Computed values

- diamond cubic Si (Fd-3m), Pd on Si's site, charge -1, spin 1/2, about C1 symmetry, nucleus: Si with 3 Si at 2.34 to 2.38 Å and 1 Pd at 2.36 Å, 2.36 Å from the atom with the most spin: r2SCAN on HSE06 geometries (remark: not the lowest state that a search found; the ground state is unsure) integrated spin magnetization in the atom's Voronoi volume 0.152 electrons